Calculated properties

Task: estimate the r2SCAN result for a (010) slab of strontium calcium sulfide (SrCa5S6) [#12] (slab thickness = 6.0 Å).
Answer: γ_surf 1.1 J/m^2

Q: What does HSE12s+SOC give for a (100) slab of niobium molybdenum oxide (NbMoO4) [#119] (slab thickness = 7.9 Å) (remark: doubtful: it includes the strain energy of another functional's geometry)?
A: The γ_surf is 1.3 J/m^2.

Task: estimate the PBEsol result for the (11-20) surface of MgPb3S2Se2 [R3m] (6.2 Å film).
Answer: γ_surf 0.6 J/m^2

Q: What does CHGNet 0.3.0 (machine-learned potential) give for Heusler InMnNi2 (110) (slab thickness = 4.2 Å)?
A: The γ_surf is 0.8 J/m^2.

Task: estimate the PET-OMAD-S (machine-learned potential) result for a (100) slab of copper indium aluminum telluride (Cu2InAlTe4) [#121] (slab thickness = 9.1 Å).
Answer: γ_surf 0.6 J/m^2

Q: What does HSE06 give for Cl2FRb (110) [#123] (slab thickness = 8.4 Å)?
A: The γ_surf is 0.1 J/m^2.

Q: What does PBEsol give for the (11-20) surface of kotulskite (PdTe) [P63/mmc] (6.2 Å film)?
A: The γ_surf is 0.6 J/m^2.

Task: estimate the r2SCAN+SOC result for the (101) surface of Hf4Ru5Sn [P4/mmm] (9.5 Å film) (remark: doubtful: it includes the strain energy of another functional's geometry).
Answer: γ_surf 2.8 J/m^2